At the DFT (r2SCAN) level, an O atom (bonded to 3 Ga at 1.83 to 1.88 Å) in a-In–Ga–Zn–O with cation ratio In:Ga:Zn = 1:2:1 (defect-free quenched configuration #1) (remark: such values missed their lab check; a learned potential made the glass) shows a ¹⁷O quadrupolar coupling constant C_Q of 5.31 MHz and a η_Q of 0.50.
At the PBE0-D3(BJ)//ωB97X-D3(BJ) level, the gas-phase reaction e + Ag(O2CH) → Ag⁺ + O2CH + 2e (remark: not checked against measurements) shows a 0 K thermochemical limit for the reaction of 10.51 eV.
According to PBE0-D3(BJ)//ωB97X-D3(BJ), the gas-phase reaction HfCp2Cl2 + C6H5OH → Hf(OC6H5)Cp2Cl + HCl (second reactant: a molecular model of a phenolic hydroxyl; surface modeled: an oxidised carbon mask, or a resist) (remark: not checked against measurements; the saddle lies below the separated products) has an enthalpy of the singlet transition state relative to the separated reactants at 298 K of 18.4 kJ/mol.
According to r2SCAN+rVV10, the band of the symmetric N-H stretch of weakly hydrogen-bonded NH2 bonded to Si (2 modes per cell) at the reacting site after the step Mo(CO)6 → Mo(CO)5* + CO on β-Si3N4(0001) with 6.0 NH2 and 6.0 NH per nm² (1.5 nm² cell) (remark: not checked against measurements; the product may have lower forms) has an out-of-plane IR intensity per cell of 4.8 km/mol.
According to DD-PBE0, N_O in amorphous In-Ga-Zn-O (In:Ga:Zn = 3:1:2) (E_F − E_CBM = 0, vs. ½N2 and ½O2) (remark: a learned potential made the glass; not checked against measurements, and a related check on crystals missed; a single hole may be bound too weakly) has a standard deviation of the formation energy over sites, charge state 0 of 0.13 eV.
At the r2SCAN+rVV10 level, wurtzite GaN alloyed with Er at 25% of the cation sites (stress-free, one Ga36Er12N48 SQS, homogeneous ferroelectric reversal along the path through the layered-hexagonal nonpolar reference) shows an average displacement of the anions with respect to the cations of 1.205 Å and an anion effective charge Z_eff averaged over its displacement of -3.00 e.
At the r2SCAN+rVV10 level, wurtzite-type Al0.75Sc0.25N doped with hafnium on 4.17% of the cation sites and carbon on 4.17% of the anion sites (stress-free, Al34Sc12Hf2C2N46 SQS supercell, one configuration) shows a Q_Bader(Al), mean of 2.49 e, a Q_Bader(Sc), mean of 1.89 e, a Q_Bader(Hf), mean of 2.24 e, a Q_Bader(N), mean of -2.31 e and a Q_Bader(C), mean of -2.75 e.
According to hybrid DFT (HSE06), N on O's site with added H near the interface of amorphous Al2O3 on bixbyite In2O3(001) (2.5 Å into the bixbyite In2O3 from interface 1) (remark: one site in one model; the passivant doesn't stay bonded at the defect; its depth differs with its charge; this method missed its lab check) has an ε(+4/+1) relative to the valence band maximum of bixbyite In2O3 of 1.14 eV and an ε(+1/0) relative to the valence band maximum of bixbyite In2O3 of 1.30 eV.